O interstitial in low-density amorphous InGaZnO$_4$ (5.53 g/cm³) (at a site where it rests at charge 0 as a peroxide ion, with O bonded to Ga at 1.86 Å, and O bonded to Zn at 2.12 Å, Zn at 2.14 Å, In at 2.22 Å) was studied in HISS (remark: a learned potential made the glass; not checked against measurements, and a related check on crystals missed; one site in one model), where its E$_c$ − ε(0/2-) equals 1.01 eV and its ε(0/2-) − E$_v$ equals 2.55 eV.
Cu on N's site in free-standing monolayer h-BN was studied in DFT-HSE06 (remark: the conduction band edge is a weakly bound state; such values missed their lab check), where its E$_c$ − ε(2+/+) equals 6.33 eV, its E$_c$ − ε(+/0) equals 4.20 eV and its E$_c$ − ε(0/-) equals 0.57 eV.